Within r²SCAN, platinum replacing silicon at the Shockley partial of 90° character in cubic silicon (Fd-3m) (Burgers vector 1/6⟨112⟩, line along ⟨110⟩, glide plane (111), core structure: glide set, with the single-period reconstruction, one defect per 15.4 Å of line) (remark: this method missed its lab check) is found to have a dislocation binding energy of the defect with charge 0, positive if attractive of 1.54 eV and a dislocation binding energy of the defect with charge -1, positive if attractive of 1.56 eV.